{"compound": "TiNb₂Mo₅", "space_group": "No. 139", "method": "DFT-LDA", "remark": "doubtful: it includes the strain energy of another functional's geometry", "energy of mixing from Ti3Mo5 and Nb3Mo5 in the Im-3m structure [meV/atom]": -5.807}